First-principles data

film of Zr (0001) (P6<sub>3</sub>/mmc) on BeTe (110) (F-43m) by r2SCAN+rVV10 -> closest atomic contact across the interface 2.55 Å, interface dipole 0.40 eV
film of Rh (110) (Fm-3m) on BiFeO<sub>3</sub> (11-20) (R3c) by r2SCAN+rVV10 -> closest atomic contact across the interface 1.94 Å, interface dipole -0.55 eV
film of Li (110) (Im-3m) on MgAl<sub>2</sub>Se<sub>4</sub> (0001) (R-3m) by r2SCAN+rVV10 -> closest atomic contact across the interface 2.59 Å, interface dipole 0.11 eV
I4/mmm HfH2(101) on Fm-3m CeO2(111) by r2SCAN+rVV10 -> closest atomic contact across the interface 2.04 Å, interface dipole -0.65 eV